Calculated properties

1. bare β-Si3N4(0001), C atom (bonded to 2 C and Co) of intact adsorbed dicobalt hexacarbonyl tert-butylacetylene, coverage 0.67 per nm²: r2SCAN ΔSCF on r2SCAN+rVV10 geometries (remark: its lab check passed, but had no case like this; the surface is metastable, as it has a lower form; partly dissociated, with a bond stretched by over 18%; at best metastable, as a reacted form is lower; a bond of the surface opens) core-level C 1s binding energy (from the vacuum level of the adsorbate-free surface, calibrated to one measured line) 288.39 eV
2. one tungsten adatom on a 1×1 commensurate niobium overlayer two atomic layers thick on Ta(110): RPBE (remark: not checked against measurements; the added element's arrangement is assumed) hopping diffusion barrier in the easiest direction 0.488 eV
3. the reaction Ru(Me-amd)2(CO)2* → Ru(Me-amd)(CO)2* + Me-amd* on Ru(0001) precovered with 7.5 O per nm², 1.59 nm² cell, Me-amd: N,N'-dimethylacetamidinate: harmonic transition-state theory on rev-vdW-DF2 (remark: this method missed its lab check on clean surfaces' barriers; the barrier may be far too high, as the path may not begin at the reactant's lowest pose; may be too fast, as any rise to the separated fragments isn't counted) log10 of the forward rate constant in s⁻¹ (200 °C) -2.9, log10 of the forward rate constant in s⁻¹ (300 °C) 0.3, log10 of the forward rate constant in s⁻¹ (400 °C) 2.5, log10 of the reaction probability per collision from the gas (300 °C, if the layer doesn't block it) 0.0
4. amorphous HfO2 between Ti3AlC(001) electrodes, Al atom (bonded to 1 Cl at 2.24 Å and 8 Ti at 2.66 to 3.20 Å; bonded to the added Cl; 0.3 Å into the electrode from the electrode's outer plane) at Cl on O's site (1.9 Å into the amorphous HfO2 from the electrode's outer plane) in a stack: LAK ΔSCF on r2SCAN geometries (remark: atoms' shifts narrowly missed their lab check; one small model of the interface; the stack's own moments are left out; the frozen core made Al's shifts 12% off in test molecules) core-level Al 2p binding-energy shift (relative to the mean line inside the electrode without the defect) 0.41 eV
5. amorphous 2:3:1 indium-gallium-zinc oxide, Ga atom (neighbours O at 1.90, 1.91, 1.92, 1.98, 2.18 and 2.28 Å; nearest metal In at 2.93 Å; 2.86 Å from the defect) at interstitial H (charge +1; as a hydroxyl; nearest metals Ga at 2.4 Å, Ga at 2.5 Å, In at 2.7 Å, Ga at 2.9 Å and Ga at 3.0 Å): LAK on r2SCAN geometries (remark: such values missed their lab check; a learned potential made the glass; the sign means little, as η is near 1) quadrupole coupling C_Q of ⁷¹Ga 19.6 MHz, field-gradient asymmetry η 0.96
6. trinickel silicide (space group Pm$\bar{3}$m), vanadium diffusing by the vacancy mechanism, Ni-substitutional, in a pair with V_Ni, rich limits at Δμ$_{i}$ = 0 or zero vacancy formation energy, whichever is reached first, without other compounds: r²SCAN (remark: this method missed its lab check; an upper bound; diffusion in real samples may be far faster) activation energy of diffusion with equilibrium vacancies (Ni-rich) 2.54 eV, activation energy of diffusion with equilibrium vacancies (Si-rich) 1.96 eV
7. diamond cubic silicon (space group Fd$\bar{3}$m), carbon at a substitutional site neighboring nitrogen at a substitutional site (CSi–NSi), net magnetization 1 μB (q = 0), 0 μB (q = -1): HISS (remark: such values missed their lab check) emission width at 0 K (electron capture at charge 0) 0.19 eV, emission width at 0 K (hole capture at charge -1) 0.19 eV
8. O vacancy with added H and F near the interface of amorphous HfO$_{2}$ on amorphous InGaZnO$_{4}$, 5.7 Å into the a-HfO$_{2}$ from interface 1: r²SCAN (remark: one site in one model; a lower structure may be missing; not checked against measurements) binding energy (positive if bound) relative to a free H atom and a free F atom (charge +2 before and after) 7.98 eV, binding energy (positive if bound) relative to a free H atom and a free F atom (Fermi level at the VBM of amorphous InGaZnO4) 7.98 eV, binding energy (positive if bound) relative to a free H atom and a free F atom (Fermi level at mid-gap of amorphous InGaZnO4) 7.98 eV, binding energy (positive if bound) relative to a free H atom and a free F atom (Fermi level at the CBM of amorphous InGaZnO4) 7.98 eV
9. amorphous 3:2:1 indium-gallium-zinc oxide, 36 In atoms, defect-free, melt-quenched sample 4: r²SCAN (remark: such values missed their lab check, which had only other elements; a learned potential made the glass) mean size of the quadrupole coupling C_Q of ¹¹⁵In (over all) 210 MHz, mean size of the quadrupole coupling C_Q of ¹¹⁵In (over the 14 bonded to 5 O) 198 MHz, mean size of the quadrupole coupling C_Q of ¹¹⁵In (over the 20 bonded to 6 O) 209 MHz
10. initially bare TiN(100), after 5.6 exchanges per nm² of N for O, one impact of a neutral 25 eV Ar atom, incident along the normal, on a line that passes 1.02 Å from O at the top and 1.35 Å from Ti 0.2 Å below the top, slab at 0 K, at the moment of the greatest force on the projectile: r2SCAN molecular dynamics (remark: one trajectory, not a mean) force on the projectile 24.8 eV/Å, distance from the projectile to the nearest Ti atom 1.75 Å, depth of the projectile (below the host's highest atom, negative above it) -0.76 Å, kinetic energy of the projectile 6.65 eV
11. Zn$_{2}$SnO$_{4}$ (P$_{4122}$) doped with 1.5×10^21 cm^-3 Ti on Zn sites (6.25% substitution), uncharged dopants in a regular array, each next to 6 oxygen atoms, r2SCAN lattice as before doping, point symmetry 2 at the dopant, SOC ignored: HSE06 on r2SCAN geometries (remark: not checked against measurements; one dopant per cell can't show mixed charge states) number of free electrons per dopant 1
12. AlSc (space group Pm$\bar{3}$m), indium diffusing by the vacancy mechanism, starting from In_Sc + V_Sc, lowest-energy pair with In moved to the Al site: optB86b-vdW on r2SCAN geometries (remark: not checked against measurements; the whole cell distorts, so it may depend on the cell's size; an upper bound; activation energies built on it missed their lab check) migration barrier (in all three dimensions) 1.56 eV, top of the highest hop in which the guest moves (above the lowest guest-vacancy pair) 1.23 eV
13. 4H-silicon carbide, silicon-site lanthanum (LaSi), 4H, site Si_k, charge 0, 2S = 1, directional avg.: PBEsol (partly with r2SCAN force constants) + T-matrix and Boltzmann transport (remark: the same calculation in r2SCAN missed its lab check; leaves out scattering by the defect's spin or reorientation; from a small supercell, whose images affect the defect strongly; the force constants are rough; sensitive to a small gap between the defect's levels) threshold defect concentration (lowering the lattice thermal conductivity at 300 K by 10%) 1.2e+18 cm⁻³, threshold defect concentration (lowering the lattice thermal conductivity at 300 K by 50%) 2.5e+19 cm⁻³
14. [Ti(C$_{2}$H$_{5}$O$_{7}$P$_{2}$)(OH)(H$_{2}$O)$_{3}$]⁻ in aqueous solution, octahedral, doublet, ligand bound by 2 phosphoryl O, protonated at alcohol O and phosphoryl O; ligand, in any protonation state: 1-hydroxyethane-1,1-diphosphonate: B3LYP-D4/C-PCM with no outer waters highest harmonic wavenumber 3842 cm-1
15. Pca2₁ HfO$_{2}$ with 12.5% Ho on cation sites, compensated by vacancies on 3.12% of O sites, stress-free, one Hf$_{28}$Ho$_{4}$O$_{62}$ SQS, homogeneous ferroelectric reversal along the tetragonal-mediated path: r²SCAN (remark: the same calculation in r2SCAN+rVV10 missed its lab check; real films switch at far lower fields) intrinsic coercive field from the path's steepest slope (forward) 10.4 MV/cm, intrinsic coercive field from the path's steepest slope (backward) 3.1 MV/cm
16. amorphous In-Ga oxide (In:Ga = 1:5), Ga atom (bonded to 4 O at 1.77 to 1.86 Å), defect-free, quenched sample 6: HSE06 on r2SCAN geometries (remark: such values missed their lab check; a learned potential made the glass) quadrupole coupling C_Q of ⁷¹Ga -15.9 MHz